DFT results

According to r²SCAN, an In atom (with a share of the trapped electrons; neighbours O at 2.15, 2.17, 2.19 and 2.44 Å; H at 1.89 Å; nearest metal Ga at 2.66 Å; 1.74 Å from the defect) at an O vacancy holding one H (charge -1; as H on metal; the missing O was bonded to 1 In and 2 Ga; nearest metals Ga at 1.6 Å, In at 1.7 Å, Ga at 2.2 Å, Ga at 3.3 Å and In at 3.4 Å) in amorphous In-Ga mixed oxide with a molar In-to-Ga ratio of 1:5 (remark: not checked against measurements; a learned potential made the glass; metals trap two of the electrons, and in HSE06 such forms are almost never as stable as charge +1; includes a lasting rearrangement of the glass; without the cell's charged background, about 0.2 eV higher per unit of positive charge; with the core hole its sign may differ) has an initial-state indium 1s core-electron binding energy minus its mean value in the film without defects of -0.05 eV and an initial-state ΔBE(In 1s) vs. the same atom without the defect of -0.11 eV.
At the r²SCAN level, an In atom (bonded to 6 O; to 5 O without the defect; 3.56 Å from the defect) at an O vacancy with one H 3.4 Å away (charge -1; as H on metal; the missing O was bonded to 2 In, 1 Ga and 1 Zn; the metals nearest to the vacant site are In at 1.5 Å, In at 1.8 Å, In at 2.6 Å, In at 2.8 Å and Ga at 3.4 Å) in amorphous In-Ga-Zn-O (In:Ga:Zn = 2:3:1) (remark: not checked against measurements; a learned potential made the glass; metals trap two of the electrons, and in HSE06 such forms are almost never as stable as charge +1; without the cell's charged background, about 0.2 eV higher per unit of positive charge; with the core hole its sign may differ) shows an initial-state indium 1s core-electron binding energy minus its mean value in the film without defects of -0.03 eV and an initial-state ΔBE(In 1s) vs. the same atom without the defect of 0.01 eV.
According to r²SCAN, an In atom (neighbours O at 2.04, 2.09, 2.18, 2.19 and 2.33 Å; nearest metal Zn at 3.15 Å; 2.38 Å from the defect) at an O vacancy (charge +2; the missing O was bonded to 1 In, 1 Ga and 1 Zn; nearest metals Zn at 2.2 Å, In at 2.4 Å, Ga at 2.7 Å, Ga at 3.2 Å and Ga at 3.8 Å) in amorphous In-Ga-Zn-O (In:Ga:Zn = 1:4:1) (remark: not checked against measurements; a learned potential made the glass; without the cell's charged background, about 0.2 eV higher per unit of positive charge; with the core hole its sign may differ) has an initial-state indium 1s core-electron binding energy minus its mean value in the film without defects of 0.80 eV and an initial-state ΔBE(In 1s) vs. the same atom without the defect of 0.78 eV.
At the r²SCAN level, an In atom (bonded to 6 O; 2.67 Å from the defect) at interstitial H (charge +1; as a hydroxyl; nearest metals In at 2.6 Å, In at 2.7 Å, In at 2.8 Å, In at 2.9 Å and In at 3.1 Å) in amorphous In-Zn mixed oxide with a molar In-to-Zn ratio of 5:1 (remark: not checked against measurements; a learned potential made the glass; without the cell's charged background, about 0.2 eV higher per unit of positive charge; with the core hole its sign may differ) shows an initial-state indium 1s core-electron binding energy minus its mean value in the film without defects of -0.32 eV and an initial-state ΔBE(In 1s) vs. the same atom without the defect of -0.05 eV.
At the r²SCAN level, an In atom (bonded to 6 O; 3.44 Å from the defect) at interstitial H (charge -1; as H on metal; nearest metals In at 1.9 Å, In at 2.0 Å, Zn at 2.7 Å, Ga at 2.9 Å and In at 3.4 Å) in amorphous In-Ga-Zn-O (In:Ga:Zn = 3:1:1) (remark: not checked against measurements; a learned potential made the glass; usually not the lowest form at this charge; without the cell's charged background, about 0.2 eV higher per unit of positive charge; with the core hole its sign may differ) shows an initial-state indium 1s core-electron binding energy minus its mean value in the film without defects of 0.06 eV and an initial-state ΔBE(In 1s) vs. the same atom without the defect of -0.20 eV.
At the r²SCAN level, an In atom (bonded to 5 O and 1 H; to 6 O without the defect; 1.91 Å from the defect) at an O vacancy holding one H (charge -1; as H on metal; the missing O was bonded to 2 In and 2 Zn; nearest metals Zn at 1.9 Å, In at 2.1 Å, Zn at 2.7 Å, In at 3.0 Å and Ga at 3.2 Å) in amorphous In-Ga-Zn-O (In:Ga:Zn = 1:1:2) (remark: not checked against measurements; a learned potential made the glass; metals trap two of the electrons, and in HSE06 such forms are almost never as stable as charge +1; without the cell's charged background, about 0.2 eV higher per unit of positive charge; with the core hole its sign may differ) shows an initial-state indium 1s core-electron binding energy minus its mean value in the film without defects of 0.46 eV and an initial-state ΔBE(In 1s) vs. the same atom without the defect of 0.30 eV.
At the r²SCAN level, an In atom (neighbours O at 2.13, 2.13, 2.16, 2.19, 2.23 and 2.24 Å; nearest metal Zn at 2.95 Å) in amorphous In-Ga-Zn oxide (In:Ga:Zn = 5:1:6) (defect-free, quenched sample 6) (remark: not checked against measurements; a learned potential made the glass) shows an initial-state indium 1s core-electron binding energy minus its mean value in the film without defects of -0.39 eV.
According to r²SCAN, an In atom (bonded to 5 O; to 6 O without the defect; 2.49 Å from the defect) at an O vacancy (charge 0; the missing O was bonded to 1 In and 2 Ga; nearest metals Ga at 1.6 Å, Ga at 1.8 Å, In at 2.5 Å, Ga at 3.0 Å and Zn at 3.2 Å) in amorphous In-Ga-Zn-O (In:Ga:Zn = 1:3:2) (remark: not checked against measurements; a learned potential made the glass; with the core hole its sign may differ) has an initial-state indium 1s core-electron binding energy minus its mean value in the film without defects of 0.51 eV and an initial-state ΔBE(In 1s) vs. the same atom without the defect of 0.47 eV.
At the r²SCAN level, an In atom (neighbours O at 2.09, 2.10, 2.11, 2.17 and 2.48 Å; H at 1.87 Å; nearest metal Zn at 3.21 Å; 1.87 Å from the defect) at an O vacancy holding two H (charge 0; as two H on metals; the missing O was bonded to 3 In and 1 Zn; nearest metals In at 2.0 Å, In at 2.1 Å, In at 2.4 Å, Zn at 2.7 Å and In at 3.3 Å) in amorphous In-Zn mixed oxide with a molar In-to-Zn ratio of 2:1 (remark: not checked against measurements; a learned potential made the glass; with the core hole its sign may differ) shows an initial-state indium 1s core-electron binding energy minus its mean value in the film without defects of -0.45 eV and an initial-state ΔBE(In 1s) vs. the same atom without the defect of 0.12 eV.
At the r²SCAN level, an In atom (bonded to 5 O; 3.63 Å from the defect) at interstitial H (charge +1; as a hydroxyl; nearest metals Ga at 2.5 Å, In at 2.6 Å, Ga at 2.6 Å, In at 2.7 Å and In at 2.8 Å) in amorphous In-Ga-Zn oxide (In:Ga:Zn = 3:2:1) (remark: not checked against measurements; a learned potential made the glass; without the cell's charged background, about 0.2 eV higher per unit of positive charge; with the core hole its sign may differ) shows an initial-state indium 1s core-electron binding energy minus its mean value in the film without defects of 0.36 eV and an initial-state ΔBE(In 1s) vs. the same atom without the defect of 0.10 eV.
At the r²SCAN level, an In atom (bonded to 6 O; 3.56 Å from the defect) at an O vacancy (charge 0; the missing O was bonded to 2 In and 1 Ga; nearest metals In at 1.6 Å, Ga at 1.7 Å, In at 2.6 Å, In at 3.3 Å and In at 3.6 Å) in amorphous In-Ga mixed oxide with a molar In-to-Ga ratio of 2:1 (remark: not checked against measurements; a learned potential made the glass; with the core hole its sign may differ) shows an initial-state indium 1s core-electron binding energy minus its mean value in the film without defects of -0.51 eV and an initial-state ΔBE(In 1s) vs. the same atom without the defect of 0.03 eV.
According to r²SCAN, an In atom (bonded to 5 O; to 6 O without the defect; 3.38 Å from the defect) at interstitial H (charge -1; as a hydroxyl; nearest metals In at 2.3 Å, In at 2.4 Å, In at 2.7 Å, In at 2.9 Å and In at 2.9 Å) in amorphous In-Ga mixed oxide with a molar In-to-Ga ratio of 3:1 (remark: not checked against measurements; a learned potential made the glass; metals trap two of the electrons, and in HSE06 such forms are almost never as stable as charge +1; without the cell's charged background, about 0.2 eV higher per unit of positive charge; with the core hole its sign may differ) has an initial-state indium 1s core-electron binding energy minus its mean value in the film without defects of 0.23 eV and an initial-state ΔBE(In 1s) vs. the same atom without the defect of 0.36 eV.
According to r²SCAN, an In atom (bonded to 5 O; 3.50 Å from the defect) at an O vacancy (charge +2; the missing O was bonded to 1 Ga and 3 Zn; nearest metals Zn at 2.0 Å, Zn at 2.5 Å, Zn at 2.8 Å, Zn at 2.8 Å and Ga at 3.0 Å) in amorphous In-Ga-Zn-O (In:Ga:Zn = 1:3:6) (remark: not checked against measurements; a learned potential made the glass; includes a lasting rearrangement of the glass; without the cell's charged background, about 0.2 eV higher per unit of positive charge; with the core hole its sign may differ) has an initial-state indium 1s core-electron binding energy minus its mean value in the film without defects of 0.21 eV and an initial-state ΔBE(In 1s) vs. the same atom without the defect of -0.17 eV.
At the r²SCAN level, an In atom (bonded to 6 O; 3.83 Å from the defect) at an O vacancy with one H 2.3 Å away (charge -1; as H on metal; the missing O was bonded to 1 In and 3 Zn; the metals nearest to the vacant site are In at 1.5 Å, Zn at 1.7 Å, Zn at 1.9 Å, Zn at 2.4 Å and Zn at 3.4 Å) in amorphous In-Zn mixed oxide with a molar In-to-Zn ratio of 1:1 (remark: not checked against measurements; a learned potential made the glass; it may ionize in a larger cell; metals trap two of the electrons, and in HSE06 such forms are almost never as stable as charge +1; without the cell's charged background, about 0.2 eV higher per unit of positive charge; with the core hole its sign may differ) shows an initial-state indium 1s core-electron binding energy minus its mean value in the film without defects of -0.01 eV and an initial-state ΔBE(In 1s) vs. the same atom without the defect of 0.20 eV.
At the r²SCAN level, an In atom (bonded to 5 O; 3.18 Å from the defect) at interstitial H (charge +1; as a hydroxyl; nearest metals In at 2.6 Å, In at 2.7 Å, In at 2.8 Å, In at 2.9 Å and In at 2.9 Å) in amorphous-phase In2O3 (remark: not checked against measurements; a learned potential made the glass; without the cell's charged background, about 0.2 eV higher per unit of positive charge; with the core hole its sign may differ) shows an initial-state indium 1s core-electron binding energy minus its mean value in the film without defects of 0.28 eV and an initial-state ΔBE(In 1s) vs. the same atom without the defect of 0.09 eV.
At the r²SCAN level, an In atom (with a share of the trapped electrons; neighbours O at 2.14, 2.22, 2.27 and 2.36 Å; nearest metal In at 2.84 Å; 1.84 Å from the defect) at an O vacancy holding one H (charge -1; as H on metal; the missing O was bonded to 2 In and 1 Ga; nearest metals In at 1.8 Å, In at 1.8 Å, Ga at 2.1 Å, In at 3.1 Å and Ga at 3.2 Å) in amorphous In-Ga-Zn oxide (In:Ga:Zn = 4:2:3) (remark: not checked against measurements; a learned potential made the glass; it may ionize in a larger cell; metals trap two of the electrons, and in HSE06 such forms are almost never as stable as charge +1; without the cell's charged background, about 0.2 eV higher per unit of positive charge; with the core hole its sign may differ) shows an initial-state indium 1s core-electron binding energy minus its mean value in the film without defects of 0.44 eV and an initial-state ΔBE(In 1s) vs. the same atom without the defect of 0.22 eV.